When Ge1 Se1 U1 (space group I4/mmm, no. 139) is calculated with MACE-MPA-0 (machine-learned potential), the ΔH<sub>f</sub> is -0.80 eV/atom.
We ran LDA on B2 Co1 Fe2 (space group Immm, no. 71) and found that its DOS within ~0.2 eV of E<sub>F</sub> is 0.809 states/eV per atom, its spin polarization near E<sub>F</sub> is -26.67 % and its maximum spin magnetic moment on a single atom is 1.513 μ_B.
When Ag2 Cu1 In2 Ni1 (space group P3m1, no. 156) is calculated with r2SCAN, the cell volume per atom is 16.5 Å³/atom.
We ran r2SCAN on As3 K1 Zn4 (space group P4/mmm, no. 123) and found that its cell volume per atom is 21.7 Å³/atom.
We ran HSE06 on Ba1 Hg4 Sr2 (space group Immm, no. 71) and found that its ΔH<sub>f</sub> is -0.54 eV/atom.
When Al3 Au2 Pt1 (space group P4/mmm, no. 123) is calculated with HSE06, the DOS within ~0.2 eV of E<sub>F</sub> is 0.232 states/eV per atom.
We ran HSE12 on Al1 Au1 Ta2 (space group I4/mmm, no. 139) and found that its calculated band gap E<sub>g</sub> is 0.00 eV.
We ran TASK on BaAgSbO4 (space group P-42c) and found that its reflectance (589 nm) is 6.563 %, its refractive index at 589 nm is 1.689, its extinction coefficient at 589 nm is 0.000, its refractive index at 193 nm is 1.467 and its extinction coefficient at 193 nm is 0.322.